First-principles data

B3LYP-D4/C-PCM gives the intermediate of HCl-mediated Zr-N bond scission in ZrF3-NH2 (cluster model of the surface oxide on Zr nitride) in water (3 further explicit waters, etchant at 1 mol/L, its parts already together, a path on which the metal first binds the new group; at this point: with the bond whole and a new group other than water on the metal) a Zr-N distance (bond to the leaving group) of 2.354 Å.